{"formula": "orthorhombic AlBeAsTe", "sg": "Pmn21", "xc": "r2SCAN+rVV10", "cell volume per atom [Å³/atom]": 22.6}
{"formula": "trigonal Cr3V2Si", "sg": "P-3m1", "xc": "r2SCAN", "heat of formation [eV/atom]": -0.24}
{"formula": "rhombohedral CsGeBr3", "xc": "G0W0 with the Wannier-Mott model (from r2SCAN)", "remark": "with the binding by the Wannier-Mott model", "calculated Eg^opt (G0W0+BSE) [eV]": 2.16}
{"formula": "AcMnGa3", "sg": "Pm-3m", "xc": "SCAN", "cell volume per atom [Å³/atom]": 21.1}
{"formula": "rhombohedral Bi2GeSe4", "sg": "R-3m", "xc": "r2SCAN+D4", "crystallographic density Dx [g cm⁻³]": 6.86, "energy relative to competing phases [meV/atom]": 34}
{"formula": "orthorhombic Mo2NiO6", "sg": "Pbcn", "xc": "HSE06", "largest atomic magnetic moment [μB]": 1.69, "net magnetization [T]": 0.00}
{"formula": "V4ZnSi3", "sg": "P-6c2", "xc": "r2SCAN", "crystallographic density Dx [g cm⁻³]": 5.46, "energy relative to competing phases [meV/atom]": 191, "E_coh [eV/atom]": 4.60, "N(EF) [per eV per atom]": 0.65}
{"formula": "tetragonal Be2SiO4", "sg": "I-42d", "case": "(110) face", "xc": "r2SCAN", "surface energy γ [J m-2]": 1.14}
{"formula": "tetragonal Th2BaP2Se2", "sg": "I-4", "xc": "r2SCAN+rVV10", "shear modulus μ [GPa]": 41, "modulus of elasticity [GPa]": 104}
{"formula": "monoclinic Mn4NiCaN4", "sg": "P21/m", "xc": "r2SCAN", "cell volume per atom [Å³/atom]": 11.7}
{"formula": "Bi3FeO6", "sg": "Cmc21", "xc": "r2SCAN+U", "largest atomic magnetic moment [μB]": 3.71, "net magnetization [T]": 0.00, "energy gain of the FM state over the most stable alternative spin configuration [meV per magnetic atom]": -3}
{"formula": "monoclinic In2B3", "sg": "P21/c", "xc": "r2SCAN", "cell volume per atom [Å³/atom]": 15.6}
{"formula": "rhombohedral BiRaO3", "sg": "R-3", "xc": "LAK", "crystallographic density Dx [g cm⁻³]": 9.07}
{"formula": "monoclinic NbCu5O4", "sg": "P2/c", "xc": "r2SCAN", "crystallographic density Dx [g cm⁻³]": 6.58, "energy relative to competing phases [meV/atom]": 208, "E_coh [eV/atom]": 4.76, "N(EF) [per eV per atom]": 0.31}
{"formula": "Bi2CrSbS6", "sg": "P21/m", "xc": "r2SCAN+rVV10", "heat of formation [eV/atom]": -0.55}
{"formula": "triclinic Mo2SrO6", "sg": "P-1", "case": "spin-restricted", "xc": "r2SCAN", "heat of formation [eV/atom]": -2.49}
{"formula": "monoclinic CuSiO3", "sg": "C2/c", "xc": "a test of r2SCAN+U's magnetic order (no splitting calculated)", "remark": "not an altermagnet", "mean altermagnetic spin-splitting energy calculated with the HSE06 hybrid functional [eV]": 0.000}
{"formula": "tetragonal ordered Ba0.8Sr0.2O", "sg": "I4/m", "xc": "r2SCAN", "shear modulus μ [GPa]": 40, "modulus of elasticity [GPa]": 102}
{"formula": "Sc4B3Bi", "sg": "C2/m", "xc": "r2SCAN", "remark": "the magnetic order is undecided", "net magnetic moment μ [Bohr magnetons per atom]": 0.00}
{"formula": "tetragonal CoAc2N2", "sg": "I4/mmm", "xc": "r2SCAN", "crystallographic density Dx [g cm⁻³]": 9.40, "energy relative to competing phases [meV/atom]": 39, "E_coh [eV/atom]": 5.26, "N(EF) [per eV per atom]": 0.33}
{"formula": "monoclinic FeBSe3", "sg": "Cc", "xc": "r2SCAN+rVV10", "net magnetic moment μ [Bohr magnetons per atom]": 0.00}
{"formula": "orthorhombic FeYGeSi", "sg": "Cmcm", "xc": "r2SCAN", "shear modulus μ [GPa]": 60, "modulus of elasticity [GPa]": 151}
{"formula": "triclinic MoCuF5", "sg": "P-1", "xc": "r2SCAN+U", "heat of formation [eV/atom]": -2.36}
{"formula": "tetragonal AlNi6Si", "sg": "P4/mmm", "xc": "r2SCAN", "shear modulus μ [GPa]": 113, "modulus of elasticity [GPa]": 290}
{"formula": "Bi2TeSe6", "sg": "Pnma", "xc": "r2SCAN+rVV10", "heat of formation [eV/atom]": -0.22}
{"formula": "orthorhombic Nb4CoSiTe4", "sg": "Ibam", "xc": "r2SCAN+rVV10", "bulk elastic modulus [GPa]": 42}
{"formula": "rhombohedral TlGeTe", "sg": "R-3m", "case": "(01-12) face", "xc": "r2SCAN+rVV10", "remark": "perhaps lowered by a distortion", "surface energy γ [J m-2]": 0.26}
{"formula": "orthorhombic BeSi2O5", "sg": "Pnma", "xc": "HSE06", "calculated minimum direct band gap [eV]": 6.77}
{"formula": "orthorhombic Ni4Ti2P3", "sg": "Pnma", "xc": "r2SCAN+rVV10", "cell volume per atom [Å³/atom]": 11.9}
{"formula": "monoclinic V2AlB2O8", "sg": "P21/c", "xc": "HSE06", "remark": "the magnetic order is undecided", "largest atomic magnetic moment [μB]": 1.50, "net magnetization [T]": 0.30, "energy gain of the FM state over the most stable alternative spin configuration [meV per magnetic atom]": 0.0}
{"formula": "SiB2O5", "sg": "Pbam", "xc": "r2SCAN", "heat of formation [eV/atom]": -2.56}
{"formula": "rhombohedral TiGaN2", "sg": "R-3m", "xc": "r2SCAN", "net magnetic moment μ [Bohr magnetons per atom]": 0.00}